Calculations on an O atom (of a hydroxyl; neighbours Ga at 1.87 Å (which has 4 O), In at 2.16 Å (5 O); H at 1.006 Å; 1.01 Å from the defect) at interstitial H (charge +1; as a hydroxyl; nearest metals Ga at 2.5 Å, Zn at 2.6 Å, Ga at 2.7 Å, In at 2.7 Å and In at 2.8 Å) in amorphous 1:1:2 indium-gallium-zinc oxide with LAK ΔSCF on r2SCAN geometries (remark: a learned potential made the glass; includes a lasting rearrangement of the glass; without the cell's charged background, about 0.2 eV higher per unit of positive charge) yield a XPS chemical shift ΔE_b of the O 1s level relative to its mean in the defect-free film of 1.39 eV.
Calculations on the La_Zr–W_Hf center in hafnium zirconate (Pc) (polar orthorhombic phase, Hf and Zr in alternate (001) planes, charge -2, spin 3/2, about C1 symmetry, nucleus: O with 1 Hf at 2.03 Å and 2 Zr at 2.04 to 2.15 Å, 2.85 Å from the atom with the most spin) with HSE06 yield an isotropic ¹⁷O HFCC of -9.97 MHz, a ¹⁷O dipolar hyperfine coupling T (A∥ = a_iso + 2T) of -0.99 MHz, a site spin magnetisation (Voronoi-cell integration) of 0.040 electrons, a site-projected net spin of s character (PAW sphere) of 0.003 electrons and a l = 1 component of the spin population in the atom's PAW sphere of 0.011 electrons.
Calculations on dissolved Y in NbAl3 (I4/mmm) (rich limits set by the pure elements or spontaneous vacancies, ignoring other compounds) with r2SCAN (remark: this method missed its lab check) yield an activation energy for Al-vacancy-mediated diffusion at equilibrium under Nb-rich conditions, referenced to the most stable site of 3.27 eV and an equilibrium activation energy Q for diffusion via Al vacancies in the Al-rich limit, measured from its lowest-energy site of 6.21 eV.
With r2SCAN molecular dynamics, we obtain for the recoil ejection of HfS from the surface of rearranged form of bare monoclinic HfO2(001), then modified (O replaced by S: 11.4 per nm²) (kick along the outward normal to the group HfS as a whole with ligands that it shared with its neighbours, which has 2 Hf-O, 4 Hf-S and 2 S-Hf bonds to the surface and whose Hf lies 1.36 Å below the highest atom, 1.06 nm² cell at 0 K, one trajectory after a recoil of 19.54 eV) a backward pull on the HfS unit 301.03 fs into the trajectory of 0.16 eV/Å and a backward pull on the HfS unit 349.03 fs into the trajectory of 0.17 eV/Å.
With optB86b-vdW on r2SCAN geometries, we obtain for vacancy-assisted Zr migration in molybdenum hemicarbide (Pbcn) (substituting for Mo, with an Mo vacancy partner, cell setting a < c < b, rich conditions bounded by the elemental phases or by spontaneous vacancy formation, other compounds neglected) (remark: the same calculation in r2SCAN missed its lab check; diffusion in real samples may be far faster) a Q with thermal equilibrium vacancies (Mo-rich limit) of 5.31 eV and a Q with thermal equilibrium vacancies (C-rich limit) of 5.03 eV.
With r2SCAN-D4//ωB97X-D3(BJ), we obtain for the protonolysis reaction Ta(CH3)3Cl2(g) + CH3OH(g) → Ta(CH3O)(CH3)3Cl(g) + HCl(g) (remark: the same calculation in ωB97M-V missed its lab check on transition metals' reaction enthalpies) an enthalpy of reaction at 298 K of -16.2 kJ mol⁻¹.
With HSE06-D3(BJ)//r2SCAN+rVV10, we obtain for the ligand transfer F* + SiHCl(CH3)2 → Cl* + SiHF(CH3)2, which hands Cl to a top Al atom (originally bonded to 5 F) on α-AlF3(11-20) (1.39 nm² supercell) (remark: not checked against measurements; the ligand ends on another atom) a reaction energy from the deepest bound state found to the separated products of 1.36 eV.
Calculations on the Zn_Sc–v_Sc center in bixbyite scandium(III) oxide (in the lowest-energy configuration along its migration path) with r2SCAN (remark: the pair may not be bound; a rival form or path lies close; not checked against measurements) yield a lowest of the three principal elastic dipole components, charge -4, Fermi level pinned to the VBM (positive = lattice dilation) of 10.4 eV, a middle eigenvalue of the elastic dipole tensor, charge state -4, E_F at the valence band maximum (positive for lattice expansion) of 11.4 eV and a most positive principal value of the elastic dipole tensor for charge state -4, Fermi level pinned at the VBM (positive for an expansive defect) of 18.3 eV.
With harmonic transition-state theory on RPBE//rev-vdW-DF2, we obtain for the reaction CH3C(CH2)CH2* → tmm* + H* on Hf/N-terminated HfN(100) (tmm: trimethylenemethane) a base-10 logarithm of the forward reaction rate constant in s⁻¹ at 200 °C of 0.9, a base-10 logarithm of the forward reaction rate constant in s⁻¹ at 300 °C of 3.0, a base-10 logarithm of the forward reaction rate constant in s⁻¹ at 400 °C of 4.5 and a 300 °C reverse rate constant per site at unit coverages, log10(k/s⁻¹) of 0.8.
With rev-vdW-DF2, we obtain for RhCl(CO)2 on the Si-terminated RhSi(011) surface (MnP type, axes b < a < c) with a precoverage of 7.6 I per nm² (supercell area of 1.58 nm²) a Rh–C bond length in the adsorbate of 1.85 Å, a C–O bond length in the adsorbate of 1.15 Å and a Rh–Cl bond length in the adsorbate of 2.34 Å.
Calculations on the N PKA in disilicon dinitride oxide (sinoite-type, c < b < a setting, 3-coordinated by Si, 200-atom cell, T = 0 K, PKA direction ~3° from [010], 26° from the closest bond direction, passing 0.6 Å from the N atom 2.8 Å ahead, one run, E_PKA = 27.1 eV) with r2SCAN (remark: not checked against measurements) yield an E_stored (relaxed defect configuration) of 7.34 eV.
With ωB97M-V/C-PCM//B3LYP-D4, we obtain for the Si–N bond-breaking reaction between H2F3⁻ and a cluster mimicking silicon nitride (SiH(OH)2-NHSiH3) under aqueous conditions (associative pathway, 3 additional explicit waters, etchant concentration 1 mol/L) (remark: this method missed its lab check) a Gibbs energy change ΔG for forming the prereaction complex from the separated reactants at 25 °C of 19.2 kJ mol⁻¹, a relative Gibbs energy of TS1 (Si-F bond forming and H transfer, 25 °C, separated reactants taken as zero) of 53.3 kJ mol⁻¹, a free energy ΔG of the reaction intermediate referenced to infinitely separated reactants (adduct, 25 °C) of -3.4 kJ mol⁻¹ and a Gibbs free energy of the product complex relative to the separated reactants at 25 °C of -24.4 kJ mol⁻¹.
With r2SCAN, we obtain for a neutral Al vacancy in RhAl (Pm-3m) (remark: not checked against measurements) an E_form vs. elemental bulk Al of 2.13 eV.
With HISS, we obtain for the H_i defect in zinc-blende aluminium arsenide (F-43m) (spin state with total moment 0 μB for defect charge +1 and 1 μB for defect charge 0) (remark: one charge is never the lowest (negative U)) a mass-weighted displacement ΔQ between charge states +1 and 0 of 5.00 amu^½ Å and a max. atomic displacement, +1/0 of 1.72 Å.
With r2SCAN, we obtain for an O atom (bonded to 1 In and 2 Ga; 2.58 Å from the defect) at interstitial H (charge -1; as H on metal; nearest metals In at 1.8 Å, In at 2.1 Å, Ga at 2.7 Å, In at 3.2 Å and Ga at 3.4 Å) in amorphous In-Ga-O with In:Ga = 1:1 (remark: such values missed their lab check; a learned potential made the glass; usually not the lowest form at this charge; includes a lasting rearrangement of the glass) a nuclear quadrupole coupling constant C_Q of ¹⁷O of 3.56 MHz and an EFG tensor asymmetry of 0.83.
Calculations on an O atom (neighbours Ga at 1.88 Å (which has 5 O), Ga at 1.88 Å (5 O), Ga at 1.93 Å (5 O); 3.79 Å from the defect) at interstitial H (charge -1; as H on metal; nearest metals Ga at 1.6 Å, Ga at 2.1 Å, Ga at 2.5 Å, Ga at 3.0 Å and Ga at 3.7 Å) in amorphous Ga-Zn-O with Ga:Zn = 5:1 with LAK on r2SCAN geometries (remark: such values missed their lab check; a learned potential made the glass; usually not the lowest form at this charge; includes a lasting rearrangement of the glass) yield a nuclear quadrupole coupling constant C_Q of ¹⁷O of 4.13 MHz and an EFG tensor asymmetry of 0.36.
Calculations on a regular Al-O bond near the interface of Al2O3 on Ge(001) (0.9 Å into the amorphous Al2O3 from interface 1, the upper (001) face of Ge against Al2O3, total charge 0, reaction: Al-O + H2O → Al-OH + H-O) with RPBE (remark: one path at one site in one model; an end point may not be fully relaxed; the end is hardly a minimum; the climb out of an intermediate well exceeds this barrier; more than one step, with one saddle converged; not checked against measurements) yield an energy of the transition state relative to the final state of 0.01 eV.
With DD-r2SCAN, we obtain for the C_Si–v_Si center in 4H-carborundum (hk configuration on Si sites, total magnetic moment 2 μ_B for q = -2 and 1 μ_B for q = -3) (remark: the spin is unsure; such values missed their lab check) a photoluminescence linewidth at 0 K for recombination of a valence-band hole with the defect in charge state -3 of 0.37 eV.
Calculations on the aqueous-phase hydrolysis of the In-O linkage by water in the InCl2(H2O)-OIn(OH)2(H2O) cluster representing In2O3 (extra explicit H2O: 3, medium: pure water, reaction: hydrolysis) with PBE0-D3(BJ)/SMD//B3LYP-D4 (remark: this method missed its lab check; the metal has fewer neighbors than in many solids, so may react far more easily than its film; the metal may hold too few waters; ωB97M-V's barriers on metals are below measured ones; forms with a further bridge, which can be much lower, were left out) yield a ΔG‡(25 °C, largest rise from reactants or any earlier minimum) of 39.6 kJ mol⁻¹ and a log10 of the per-bond transition state theory rate in s⁻¹ at 25 °C in pure H2O of 5.8.
Calculations on the Ta_Zr defect in baddeleyite (zirconium oxide) (charge 0, spin 1/2, about C1 symmetry, nucleus: Ta with 7 O at 2.01 to 2.23 Å, part of the defect and with the most spin) with PBEsol on HSE06 geometries yield a site spin magnetisation (Voronoi-cell integration) of 0.477 electrons.
With RPBE, we obtain for gallium(III) antimonide (F-43m) (tensile axis ∥ [221], all other σ_ij = 0) a true tensile stress σ at ε = 15% of 7.08 GPa, a true tensile stress σ at ε = 17.5% of 7.28 GPa, a true tensile stress σ at ε = 18.8% of 7.18 GPa and a true tensile stress σ at ε = 20% of 6.85 GPa.
With PBEsol, we obtain for the band of the symmetric Ru-C stretch of CH bonded to two C and Ru (one mode per cell) at the reacting site after the step RuCp2 → Ru(C5H5)* + C5H5* on bare (111)-oriented Al (1.1 nm² surface cell) (remark: such values missed their lab check in r2SCAN+rVV10; the product may have lower forms) a wave number (harmonic) of 328 cm-1.
Calculations on the reaction Zr(MeCp)2(CH3)* → Zr(MeCp)(CH3)* + (MeCp)* on Al-terminated D023-ZrAl3(110) with harmonic transition-state theory on rev-vdW-DF2 (remark: this method missed its lab check on barriers; the barrier may be far too high, as the path may not begin at the reactant's lowest pose; an earlier saddle may be higher) yield a base-10 logarithm of the forward reaction rate constant in s⁻¹ at 200 °C of 4.6, a base-10 logarithm of the forward reaction rate constant in s⁻¹ at 300 °C of 6.2, a base-10 logarithm of the forward reaction rate constant in s⁻¹ at 400 °C of 7.3 and a 300 °C reverse rate constant per site at unit coverages, log10(k/s⁻¹) of 1.4.
With RPBE on r2SCAN geometries, we obtain for vacancy-assisted Pt migration in zirconium disilicide (Cmcm) (substitutional on the Si site, bound to V_Si, lattice parameters c < a < b) (remark: not checked against measurements) a vacancy–solute binding energy, positive for attraction of -0.23 eV.